SiHOC(CH$_{3}$)(CHC(CH$_{3}$)(O))* → SiH* + acac* on Cu(111), acac: acetylacetonate | rev-vdW-DF2 (remark: not checked against measurements) | reaction energy (each species adsorbed separately): 0.58 eV
hydrogenated amorphous silicon carbonitride (a-SiCN:H, 39 at.% H, Si$_{36}$N$_{22}$C$_{28}$H$_{54}$ cell), reaction Si-H + HCl → Si-Cl + H2 of one molecule with one Si-H bond, at one 1.49 Å bond picked for a low transition state, with the attacked Si bonded to 1 H, 1 N and 2 C, and the leaving H to 1 Si | r2SCAN on r2SCAN+rVV10 geometries (remark: not checked against measurements; the glass is a bond-switching model) | energy of the molecule beside the bond before it reacts (relative to the free gas and the empty glass): -0.18 eV